Relaxed structures from a DFT study of the reaction N2H4* → 2 NH2* on Mo(110) precovered with 5.3 Cl per nm²

They can include metastable forms and reference structures, such as a clean host or a free molecule. Learned potentials proposed many of the starting structures, and made any amorphous part.

A slab (Cl6Mo64), relaxed in rev-vdW-DF2 with the first 32 atoms held:
70
Lattice="10.9074 0 0 -3.6358 10.2836 0 0 0 22.5" pbc="T T F"
Mo 0 0 6
Mo 2.727 0 6
Mo 5.454 0 6
Mo 8.181 0 6
Mo -0.909 2.571 6
Mo 1.818 2.571 6
Mo 4.545 2.571 6
Mo 7.272 2.571 6
Mo -1.818 5.142 6
Mo 0.909 5.142 6
Mo 3.636 5.142 6
Mo 6.363 5.142 6
Mo -2.727 7.713 6
Mo 0 7.713 6
Mo 2.727 7.713 6
Mo 5.454 7.713 6
Mo 0.909 1.285 8.226
Mo 3.636 1.285 8.226
Mo 6.363 1.285 8.226
Mo 9.089 1.285 8.226
Mo 0 3.856 8.226
Mo 2.727 3.856 8.226
Mo 5.454 3.856 8.226
Mo 8.181 3.856 8.226
Mo -0.909 6.427 8.226
Mo 1.818 6.427 8.226
Mo 4.545 6.427 8.226
Mo 7.272 6.427 8.226
Mo -1.818 8.998 8.226
Mo 0.909 8.998 8.226
Mo 3.636 8.998 8.226
Mo 6.363 8.998 8.226
Mo 10.902 0.004 10.443
Mo -0.89 2.579 10.448
Mo 7.294 2.579 10.42
Mo -1.806 5.126 10.411
Mo 8.191 -0.001 10.465
Mo 1.818 2.56 10.466
Mo 4.546 2.573 10.473
Mo 0.922 5.123 10.49
Mo 3.628 5.143 10.474
Mo 6.349 5.156 10.472
Mo 0.002 7.699 10.465
Mo 2.725 7.701 10.46
Mo 5.469 7.727 10.485
Mo 8.173 7.72 10.486
Mo -0.897 10.265 10.488
Mo 1.83 10.277 10.469
Mo 0.975 1.257 12.634
Mo 3.614 1.331 12.62
Mo 6.33 1.306 12.629
Mo 9.026 1.278 12.57
Mo 5.499 3.814 12.563
Mo 8.19 3.82 12.598
Mo -0.115 3.936 12.62
Mo 7.364 6.306 12.56
Mo -0.862 6.401 12.648
Mo 1.825 6.465 12.605
Mo 3.632 9.007 12.598
Mo -1.925 9.093 12.623
Mo 2.808 3.786 12.725
Mo 4.538 6.437 12.699
Mo 0.993 8.938 12.733
Mo 6.394 8.972 12.749
Cl -0.723 8.066 14.544
Cl 4.91 0.505 14.576
Cl 1.045 2.909 14.555
Cl 3.012 5.617 14.59
Cl 6.23 7.093 14.565
Cl 4.993 10.061 14.563
